DFT results

RuNi₃Si₄ [Pm] by r2SCAN (remark: doubtful: it includes the strain energy of another functional's geometry) -> formation energy -0.5 eV/atom
Ti₃NbN₄ [Pm-3m] by WC -> formation energy -2.0 eV/atom
Fe₂OSe [I-4m2] by r2SCAN (remark: not the ground state; doubtful: it includes the strain energy of another functional's geometry) -> formation energy -0.4 eV/atom
CuPt-ordered In₀.₅Al₀.₅P by r2SCAN (remark: doubtful: it includes the strain energy of another functional's geometry) -> formation energy -0.5 eV/atom
Y3AlO6 [R3] by SevenNet-0 (machine-learned potential) -> formation energy -3.3 eV/atom
MgCd₂Se₃ [P3m1], 17% unlike-species pairs, P3m1 ordering by PBE -> formation energy -0.8 eV/atom
HfMoS4 [P-6m2] by PET-MAD-S 1.6 (machine-learned potential) (remark: doubtful: it includes the strain energy of another functional's geometry) -> formation energy -1.2 eV/atom
ordered Ta₀.₅Nb₀.₅O₂ [P-42₁m] by PBE -> formation energy -2.6 eV/atom
VSe [Fm-3m], started as R-3m by PW91 (remark: not the ground state; doubtful: it includes the strain energy of another functional's geometry) -> formation energy -0.3 eV/atom
CuGeO₂ [Cmc2₁] by LDA (remark: doubtful: it includes the strain energy of another functional's geometry) -> formation energy -1.0 eV/atom
CdPbBi₂ [P-4m2] by LAK (remark: doubtful: it includes the strain energy of another functional's geometry) -> formation energy 0.3 eV/atom
LaBaAlTiO6 [F-43m] by r2SCAN -> formation energy -3.5 eV/atom